DFT results

At the RPBE level, an N-Ga3 dangling bond near the polar GaN/Si3N4 interfaces (0.9 Å into the GaN from interface 2, the N face, (000-1), of GaN against Si3N4, total charge 0, reaction: N• + H2 → N-H + H) (remark: one path at one site in one model; the released atom ends up bonded, not free; an end point may not be fully relaxed; not checked against measurements) shows an energy of the reaction-path starting point relative to the neutral dangling bond and H2 at infinite separation of 0.45 eV, an E_TS relative to neutral DB + H2(g) of 0.70 eV, a final-state energy, E_FS, with the bare neutral dangling bond and H2 in the gas phase as the energy zero of -0.18 eV and a ΔE(∞), reactants and products each at infinite separation of -0.04 eV.
According to RPBE, a Ga dangling bond back-bonded to three N atoms near the interface of SiO2 on the polar faces of GaN (0.7 Å into the GaN from interface 1, the Ga face, (0001), of GaN against SiO2, total charge 0, reaction: Ga• + H2 → Ga-H + H) (remark: one path at one site in one model; the released atom ends up bonded, not free; not checked against measurements) has an energy of the reaction-path starting point relative to the neutral dangling bond and H2 at infinite separation of 0.30 eV, an E_TS relative to neutral DB + H2(g) of 1.20 eV, a final-state energy, E_FS, with the bare neutral dangling bond and H2 in the gas phase as the energy zero of 1.18 eV and a ΔE(∞), reactants and products each at infinite separation of 1.58 eV.
According to r²SCAN, a Si dangling bond (backed by three Si, a centre of the Pb family) near the interface of SiO2 on Si0.75Ge0.25(110) with the in-plane lattice parameter of the Si0.75Ge0.25 fixed to that of Si (0.7 Å into the Si0.75Ge0.25 from interface 2, total charge 0, reaction: Si• + H2 → Si-H + H) (remark: one path at one site in one model; the released atom ends up bonded, not free; the same calculation in HSE06 missed its lab check) has an energy of the reaction-path starting point relative to the neutral dangling bond and H2 at infinite separation of 0.47 eV, an E_TS relative to neutral DB + H2(g) of 1.48 eV, a final-state energy, E_FS, with the bare neutral dangling bond and H2 in the gas phase as the energy zero of 0.87 eV and a ΔE(∞), reactants and products each at infinite separation of 1.30 eV.
At the HISS level, a Ga dangling bond (backed by three N) near the interface of Si3N4 on the polar faces of Al0.25Ga0.75N (0.6 Å into the Al0.25Ga0.75N from interface 1, the metal face, (0001), of Al0.25Ga0.75N against Si3N4, total charge 0, reaction: Ga• + H2 → Ga-H + H) (remark: one path at one site in one model; the released atom ends up bonded, not free; an end point may not be fully relaxed; the path dips below its start; not checked against measurements) shows an energy of the reaction-path starting point relative to the neutral dangling bond and H2 at infinite separation of 0.77 eV.
According to r2SCAN+rVV10, an As dangling bond (back-bonded to two Ga) near the Al2O3/As-terminated GaAs(001) interface (0.7 Å into the GaAs from interface 1, the upper As-terminated (001) face of GaAs against Al2O3, total charge 0, reaction: As• + H2 → As-H + H) (remark: one path at one site in one model; the released atom ends up bonded, not free; not checked against measurements) has an energy of the reaction-path starting point relative to the neutral dangling bond and H2 at infinite separation of 0.10 eV and a ΔE(∞), reactants and products each at infinite separation of 1.76 eV.
At the LC-ωPBE level, a Si dangling bond (backed by two Si and one Ge) near the interface of SiO2 on Si0.5Ge0.5(001) strained to Si (0.8 Å into the Si0.5Ge0.5 from interface 2, total charge 0, reaction: Si• + H2 → Si-H + H) (remark: one path at one site in one model; the released atom ends up bonded, not free; the same calculation in HSE06 missed its lab check) shows an energy of the reaction-path starting point relative to the neutral dangling bond and H2 at infinite separation of 0.30 eV, an E_TS relative to neutral DB + H2(g) of 1.43 eV and a ΔE(∞), reactants and products each at infinite separation of 1.01 eV.
At the RPBE level, a threefold-coordinated Si atom (two Si neighbors, one O neighbor, one dangling bond) near the substrate interface in Si(001)/SiO2/HfO2 model 2 (0.5 Å into the Si from interface 1, the upper (001) face of Si against SiO2, total charge 0, reaction: Si• + H2 → Si-H + H) (remark: one path at one site in one model; the released atom ends up bonded, not free; the same calculation in HSE06 missed its lab check) shows an energy of the reaction-path starting point relative to the neutral dangling bond and H2 at infinite separation of 0.07 eV, an E_TS relative to neutral DB + H2(g) of 0.88 eV, a final-state energy, E_FS, with the bare neutral dangling bond and H2 in the gas phase as the energy zero of -0.65 eV and a ΔE(∞), reactants and products each at infinite separation of 1.08 eV.
According to HSE, a near-interface Ga dangling bond backed by three As, HfO2 on GaAs(110) (1.0 Å into the GaAs from interface 1, the upper (110) face of GaAs against HfO2, total charge 0, reaction: Ga• + H2 → Ga-H + H) (remark: one path at one site in one model; the H2 is bound to the site; the released atom ends up bonded, not free; an end point may not be fully relaxed; not checked against measurements) has an energy of the reaction-path starting point relative to the neutral dangling bond and H2 at infinite separation of 0.44 eV, an E_TS relative to neutral DB + H2(g) of 1.17 eV and a ΔE(∞), reactants and products each at infinite separation of 1.44 eV.